Simulation summary

Cd2 S2 Se3 Zn3 (Imm2, orthorhombic), (100) surface plane, film thickness 4.0 Å; BEEF-vdW; calculated E_g^dir: 2.038 eV
As2 Si1 Sr1, slab cut parallel to the (110) plane, around 10 Å in thickness, indices relative to the ordered structure's axes; WC; calculated E_g^dir: 1.376 eV
Cs2 I6 Th1 (Fm-3m, cubic), (111) surface plane, film thickness 13.7 Å; MVS; calculated E_g^dir: 3.909 eV
Ag2 B1 Ga1 O4 (I-4, tetragonal); HSE03; calculated E_g^dir: 2.208 eV
Be1 Cd4 S1 Se4 (R3m, rhombohedral), (11-20) surface plane, film thickness 4.1 Å; r²SCAN+D3(BJ); calculated E_g^dir: 2.592 eV
Ca6 S5 (C2/m, monoclinic), (010) surface plane, film thickness 11.9 Å; DFT-r2SCAN; calculated E_g^dir: 1.080 eV
La2 O7 Si2 (C2/m, monoclinic); DFT-PBEsol; calculated E_g^dir: 4.638 eV
Hf1 O4 W1 (I41md, tetragonal), (110) surface plane, film thickness 9.6 Å; DFT-PBEsol (remark: doubtful: the gap is so narrow that the bands may be crossed or inverted); calculated E_g^dir: 0.088 eV
NaAlF4 (Cmcm), (110) surface, 7.1 Å film; DFT-HSE06; calculated E_g^dir: 8.492 eV
Ga2 O6 Sr3 (I4/mmm, tetragonal); MS1; calculated E_g^dir: 2.371 eV
Ba2 Sn1 Te3 (P-3m1, trigonal), (11-20) surface plane, film thickness 7.1 Å; DFT-HSE06; calculated E_g^dir: 1.018 eV
O4 Si1 Sr2 (Fddd, orthorhombic); GW (G0W0 from r²SCAN); calculated E_g^dir: 6.378 eV
HfTiS4 (P21), (100) surface, 11.6 Å film; DFT-HSE06; calculated E_g^dir: 1.339 eV
Hg5 S3 Se2 (C2, monoclinic), (100) surface plane, film thickness 9.5 Å; WC; calculated E_g^dir: 1.094 eV
W2S3Te (C2/m), sheet, 1 layer; HSE12s; calculated E_g^dir: 1.976 eV
Bi1 Ca2 La1 O6 (R-3, rhombohedral), (11-20) surface plane, film thickness 9.0 Å; HISS+SOC; calculated E_g^dir: 3.759 eV
Sb1 Sc1 Te1 (I4/mmm, tetragonal), (100) surface plane, film thickness 4.1 Å; DFT-HSE06; calculated E_g^dir: 1.301 eV
perovskite LaYO3, (001) surface plane, film thickness 8.8 Å; DFT-HSE06; calculated E_g^dir: 4.719 eV
Ba2 O5 Rb1 Ta1 (Immm, orthorhombic), (100) surface plane, film thickness 6.1 Å; DFT-HSE06; calculated E_g^dir: 3.120 eV
Pb1 Sn1 Te2 (R3m, rhombohedral); MS2; calculated E_g^dir: 1.008 eV
S2 Sn1 Sr1 (P21/m, monoclinic), (010) surface plane, film thickness 4.1 Å; GW (G0W0 from r²SCAN); calculated E_g^dir: 3.952 eV
Br6 Cs2 Ge1 (Fm-3m, cubic); DFT-HSE06; calculated E_g^dir: 2.166 eV
Y2Sc2AlN5 (C2/m), (100) surface, 14.1 Å film; DFT-HSE06; calculated E_g^dir: 0.475 eV
Ba1 K1 Sb1 (F-43m, cubic), (110) surface plane, film thickness 11.5 Å; DFT-HSE06; calculated E_g^dir: 1.436 eV
Zn6S5Te (C2), (100) surface, 5.8 Å film; DFT-r2SCAN; calculated E_g^dir: 2.332 eV
Au1 P1 Sr1 (P213, cubic), (001) surface plane, film thickness 9.8 Å; HSEsol; calculated E_g^dir: 1.032 eV
Cs1 La2 O4 Rb1 (P-6m2, hexagonal); DFT-r2SCAN; calculated E_g^dir: 3.588 eV
hexagonal K3Bi (P63/mmc), (0001) surface, 10.9 Å film; HISS+SOC; calculated E_g^dir: 0.332 eV
C1 Hf2 N4 (P-3m1, trigonal); DFT-HSE06; calculated E_g^dir: 3.837 eV; directional harmonic mean hole mass ⟨1/m_h*⟩⁻¹: 1.308 m₀
Pb2Sn2S3Te (P-1), (100) surface, 20.7 Å film; r²SCAN+rVV10 (remark: doubtful: the cells may differ in a second way, such as a distortion that only some of them made, so their differences needn't come from the stated change); calculated E_g^dir: 0.362 eV
alpha-Ga2O3 (R-3c), (0001) surface, 9.0 Å film; HSE06@PBE; calculated E_g^dir: 4.638 eV [measured: bulk Ga2O3 (α (corundum), R-3c): smallest direct gap 5.3 eV]
Hg1 S3 Zn2 (P21, monoclinic), (110) surface plane, film thickness 11.4 Å; HISS; calculated E_g^dir: 3.076 eV